First-principles data

crystal, space group, case, theory, remark, result
hafnon (HfSiO4), -, molybdenum atom occupying a silicon lattice site (Mo_{Si}), r²SCAN, the spin is unsure, "Mo site-projected magnetic moment inside the PAW augmentation sphere, defect charge +1 0.74 Bohr magnetons; Mo site-projected magnetic moment inside the PAW augmentation sphere, defect charge 0 1.52 Bohr magnetons; Mo site-projected magnetic moment inside the PAW augmentation sphere, defect charge -1 2.29 Bohr magnetons; Mo site-projected magnetic moment inside the PAW augmentation sphere, defect charge -3 2.33 Bohr magnetons; Mo site-projected magnetic moment inside the PAW augmentation sphere, defect charge -4 1.45 Bohr magnetons"
MgAl2O4 spinel, -, molybdenum atom occupying a magnesium lattice site (Mo_{Mg}), r²SCAN, the spin is unsure, "Mo site-projected magnetic moment inside the PAW augmentation sphere, defect charge -2 3.11 Bohr magnetons"
tetragonal perovskite BaTiO3, -, molybdenum interstitial defect (Mo_{i}), r²SCAN, the perfect host is probably unstable at 0 K; the spin is unsure; a lower state may be missing, "Mo site-projected magnetic moment inside the PAW augmentation sphere, defect charge +5 0.70 Bohr magnetons; Mo site-projected magnetic moment inside the PAW augmentation sphere, defect charge +4 1.37 Bohr magnetons; Mo site-projected magnetic moment inside the PAW augmentation sphere, defect charge +3 2.18 Bohr magnetons; Mo site-projected magnetic moment inside the PAW augmentation sphere, defect charge +2 2.76 Bohr magnetons; Mo site-projected magnetic moment inside the PAW augmentation sphere, defect charge +1 2.49 Bohr magnetons"
CdI2-type HfS2, -, molybdenum interstitial defect (Mo_{i}), r2SCAN+rVV10, a lower state may be missing; the spin is unsure; this charge state isn't settled, "Mo site-projected magnetic moment inside the PAW augmentation sphere, defect charge +3 2.25 Bohr magnetons; Mo site-projected magnetic moment inside the PAW augmentation sphere, defect charge +2 1.73 Bohr magnetons"
rutile TiO2, P42/mnm, interstitial Mo, r²SCAN, the spin is unsure; a lower state may be missing; the guest may have taken a host atom's site; this charge state isn't settled, "Mo site-projected magnetic moment inside the PAW augmentation sphere, defect charge +5 0.49 Bohr magnetons"
t-ZrO2, -, molybdenum atom occupying a zirconium lattice site (Mo_{Zr}), r²SCAN, the spin is unsure, "Mo site-projected magnetic moment inside the PAW augmentation sphere, defect charge -1 0.88 Bohr magnetons"
rutile MgF2, -, molybdenum atom occupying a magnesium lattice site (Mo_{Mg}), r²SCAN, the spin is unsure, "Mo site-projected magnetic moment inside the PAW augmentation sphere, defect charge +2 1.75 Bohr magnetons; Mo site-projected magnetic moment inside the PAW augmentation sphere, defect charge +1 2.65 Bohr magnetons; Mo site-projected magnetic moment inside the PAW augmentation sphere, defect charge 0 1.79 Bohr magnetons; Mo site-projected magnetic moment inside the PAW augmentation sphere, defect charge -2 3.46 Bohr magnetons"
YAG (Y3Al5O12), Ia-3d, Mo on Y's site, r²SCAN, the spin is unsure, "Mo site-projected magnetic moment inside the PAW augmentation sphere, defect charge +1 1.76 Bohr magnetons; Mo site-projected magnetic moment inside the PAW augmentation sphere, defect charge 0 2.61 Bohr magnetons"
zinc-blende AlP, -, molybdenum interstitial defect (Mo_{i}), r²SCAN, the spin is unsure; a lower state may be missing, "Mo site-projected magnetic moment inside the PAW augmentation sphere, defect charge +1 0.69 Bohr magnetons"
alpha-As2Se3, -, molybdenum interstitial defect (Mo_{i}), r2SCAN+rVV10, the spin is unsure; a lower state may be missing, "Mo site-projected magnetic moment inside the PAW augmentation sphere, defect charge +2 1.79 Bohr magnetons; Mo site-projected magnetic moment inside the PAW augmentation sphere, defect charge +1 0.50 Bohr magnetons; Mo site-projected magnetic moment inside the PAW augmentation sphere, defect charge -1 0.84 Bohr magnetons; Mo site-projected magnetic moment inside the PAW augmentation sphere, defect charge -2 1.45 Bohr magnetons"
tetragonal PbTiO3, P4mm, interstitial Mo, r²SCAN, the spin is unsure; a lower state may be missing, "Mo site-projected magnetic moment inside the PAW augmentation sphere, defect charge +2 2.55 Bohr magnetons"
LiNbO3-type LiTaO3, -, molybdenum interstitial defect (Mo_{i}), r²SCAN, the spin is unsure; a lower state may be missing; the guest may have taken a host atom's site, "Mo site-projected magnetic moment inside the PAW augmentation sphere, defect charge +4 1.65 Bohr magnetons; Mo site-projected magnetic moment inside the PAW augmentation sphere, defect charge +3 2.39 Bohr magnetons; Mo site-projected magnetic moment inside the PAW augmentation sphere, defect charge +2 1.74 Bohr magnetons"